DFT results

Within DFT (r2SCAN), a substitutional O impurity at the C site next to a Si-on-C antisite defect in 4H-SiC (4H polytype, charge +2, on the C site with 4 Si at 1.88 to 1.90 Å and the C site with 4 Si at 1.89 Å) (remark: such values missed their lab check) is found to have an initial-state C 1s binding-energy shift from the perfect crystal (mean over 2 atoms 2.7 Å from the defect's centre) of 0.87 eV, an initial-state C 1s binding-energy shift from the perfect crystal (mean over 2 atoms 2.8 Å from the defect's centre) of 1.12 eV, an initial-state C 1s binding-energy shift from the perfect crystal (one atom 3.4 Å from the defect's centre) of 1.02 eV, an initial-state C 1s binding-energy shift from the perfect crystal (one atom 3.9 Å from the defect's centre) of 1.15 eV, an initial-state C 1s binding-energy shift from the perfect crystal (mean over 2 atoms 4.0 Å from the defect's centre) of 0.81 eV and an initial-state C 1s binding-energy shift from the perfect crystal (mean over 2 atoms 4.4 Å from the defect's centre) of 0.90 eV.